| Formula | Case | Method | Remark | Isotropic ¹⁴N hyperfine coupling a [MHz] | Axial ¹⁴N hyperfine coupling b (A∥ = a + 2b) [MHz] | Quadrupole coupling eQVzz/h of ¹⁴N [MHz] | Net spin on the atom (in its Voronoi cell) [electrons] |
|---|---|---|---|---|---|---|---|
| β-N4Si3 | (C_Si–C_Si) defect complex, charge -1, spin 1/2, about C1 symmetry, nucleus: N with 1 C at 1.45 Å and 2 Si at 1.75 to 1.77 Å, 1.45 Å from the atom with the most spin | PBEsol on HSE06 geometries | this charge is never the stable one | 2.92 | 4.36 | -3.00 | 0.090 |